[transition-state theory on optB88-vdW//r2SCAN+rVV10] bare W(110), reaction MoO2Cl2 → MoO2Cl* + Cl* at a full inhibitor layer of (dimethylamino)trimethylsilane (bound by SiMe3(NMe2) → SiC5H14N* + ½ H2; 2.0 per nm²), 1.48 nm² cell, gas at 10 Pa (remark: not checked against measurements; with estimated vibrations): log10 of the rate constant of the reverse reaction in s⁻¹ at 400 °C = 11.5, log10 of the reactive uptake coefficient at 400 °C = 0.0